| Compound | Symmetry | System | Theory | Remark | Result |
|---|---|---|---|---|---|
| Y2MnSe4 | I41/amd | Ga substituting for Mn, 1 in 4 | r2SCAN+rVV10 | - | substitution energy 1.23 eV |
| orthorhombic ScNi2Pt3 | Cmmm | - | vdW-DF-cx | doubtful: it includes the strain energy of another functional's geometry | energy of mixing from ScNi5 and ScPt5 in the P6/mmm structure -116.5 meV/atom |
| orthorhombic In3BiTe4 | Pmmn | Mg_In center (site 2 of 2), 1 in 12 | HSE | doubtful: it includes the strain energy of another functional's geometry | substitution energy -1.22 eV |
| tetragonal CaPt4Ge2 | P42/mnm | Ge_i^0 center, 28-atom cell | r²SCAN | - | largest shift of a host atom 1.827 Å |
| tetragonal Ti2Ir13Rh | P42/mcm | middle pair | OFR2 | - | density of states within about 0.4 eV of the Fermi level 0.763 states/eV per atom |
| rhombohedral Mn5O8 | R-3m | N_O center (3-fold site), 1 in 16 | HSE12s | - | net spin moment of the cell 37 μB; largest spin moment on one atom 4.301 μB |
| triclinic CoNiV4Se8 | P-1 | - | BEEF-vdW | doubtful: it includes the strain energy of another functional's geometry | energy of mixing from NiV2Se4 and CoV2Se4 in the C2/m structure -0.490 meV/atom |
| (100) monoclinic Zr6MoAg surface | C2/m | 11.6 Å film | r²SCAN | - | surface energy 1.62 J/m² |
| antifluorite Na2Se | Fm-3m | V_Na^0 center, 24-atom cell | WC | - | theoretical widest gap near the Fermi level 2.029 eV; theoretical gap between filled and empty levels 0.000 eV |
| (110) monoclinic Ti3Se4 surface | C2/m | 13.3 Å film | HSE | - | density of states within about 0.2 eV of the Fermi level 0.400 states/eV per atom |
| hexagonal Y3Ag3Si2Ge | P-62m | - | MS-PBEl | doubtful: it includes the strain energy of another functional's geometry | energy of formation -0.67 eV per atom |
| D022 NbPd3 | I4/mmm | Ti_Pd center (site 2 of 2), 1 in 27 | HISS | - | density of states within about 0.4 eV of the Fermi level 0.466 states/eV per atom |
| (010) orthorhombic MnRhP surface | Pnma | 5.4 Å film | GGA-PBEsol | - | density of states within about 0.2 eV of the Fermi level 0.518 states/eV per atom; spin polarisation near the Fermi level -13.74 %; largest spin moment on one atom 3.292 μB |
| Ca2BiAs | P4/mmm | neutral Bi vacancy, 32-atom cell, from the pure elements | HSE | doubtful: it includes the strain energy of another functional's geometry | defect formation energy 1.07 eV |
| hexagonal NiFe | P63/mmc | Pt_Ni center, 1 in 18 | GGA-PBEsol | - | lattice constant a 2.492 Å; lattice constant c 8.138 Å; mean distance from the doped site to its 12 nearest neighbours 2.535 Å; change in volume per atom 1.680 % |
| tetragonal Ga7P2As5 | I-4m2 | Sb_As center (site 3 of 3), 1 in 10 | HSE | - | theoretical widest gap near the Fermi level 1.483 eV; theoretical gap between filled and empty levels 1.483 eV |
| ScHf2Zn9 | C2/m | (100) surface, 8.4 Å film | HSE | - | work function 3.99 eV |
| (110) orthorhombic KNaPdSe2 surface | Cmc21 | 3.6 Å film | WC | - | ionization potential 3.28 eV |
| (110) tetragonal Y2AuAg3 surface | P4mm | 7.8 Å film | r²SCAN | - | mean distance to the nearest neighbour 2.935 Å; distance between the film's outermost nuclei 5.465 Å; shortest distance between two atoms 2.903 Å |
| VMoNi14 | Imm2 | - | r2SCAN+rVV10 | - | density of states within about 0.4 eV of the Fermi level 1.432 states/eV per atom; energy of mixing from VNi7 and MoNi7 in the P-6m2 structure -1.689 meV/atom |
| Mg3Be3NiO8 | C2/m | - | MACE-MPA-0+D3(BJ) (machine-learned potential) | doubtful: the cell and its end members may not have kept one structure | energy of mixing from Mg6NiO8 and Be6NiO8 in the Fm-3m structure 109.3 meV/atom |
| (001) monoclinic Ag3Al surface | C2/c | 4.7 Å film | r2SCAN+D3(BJ) | - | density of states within about 0.2 eV of the Fermi level 0.387 states/eV per atom |
| trigonal Ti6CO2 | P-31m | - | MS-PBEl | - | density of states within about 0.4 eV of the Fermi level 0.765 states/eV per atom |
| TlSbTeO6 | P312 | (11-20) surface, 7.9 Å film | r²SCAN | - | mean distance to the nearest neighbour 1.973 Å; distance between the film's outermost nuclei 8.059 Å; shortest distance between two atoms 1.793 Å |
| monoclinic NbFeS5 | P21/m | - | rVV10 | - | mean spacing of the layers 7.990 Å |
| Ni5AsSe2 | Fmmm | - | GAM | - | theoretical band gap 0.00 eV |
| CdHgSTe | I212121 | neutral Hg vacancy, 32-atom cell, from the pure elements | MACE-MPA-0 (machine-learned potential) | - | defect formation energy 1.02 eV |
| monoclinic Ti3GeO8 | P2 | S_O center (site 4 of 4), 1 in 32 | r²SCAN | - | lattice constant a 4.572 Å; lattice constant b 5.539 Å; lattice constant c 4.870 Å; mean distance from the doped site to its 3 nearest neighbours 2.306 Å; change in volume per atom 3.312 % |
| monoclinic Ti2Pd3 | C2/m | - | r²SCAN | - | density of states within about 0.4 eV of the Fermi level 0.771 states/eV per atom |
| Ni5Ge | Cmmm | - | PBEsol+DMFT | - | largest lasting moment of a d shell in the paramagnet 0.178 μB; largest instantaneous moment of a d shell 1.021 μB; mass enhancement of the quasiparticles 1.748 |
| YInAlN3 | P21 | neutral Al vacancy, 36-atom cell | r²SCAN | - | net spin moment of the cell 3 μB; largest spin moment on one atom 0.688 μB |
| rhombohedral CuGeAsS | R3m | P_As center, 25% P | LDA | - | density of states within about 0.4 eV of the Fermi level 0.128 states/eV per atom |